HSE06 on r2SCAN geometries predicts that an O atom (bonded to 1 In, 1 Ga and 1 Zn; 3.47 Å from the defect) at an O vacancy (charge 0; the missing O was bonded to 1 In, 1 Ga and 1 Zn; nearest metals Ga at 1.5 Å, In at 1.9 Å, Zn at 2.2 Å, Ga at 3.3 Å and Ga at 3.4 Å) in low-density non-crystalline InGaZnO₄ (mass density 4.75 g/cm³) (remark: such values missed their lab check; a learned potential made the glass) has a ¹⁷O quadrupole coupling C_Q (eQV_zz/h) of 4.08 MHz.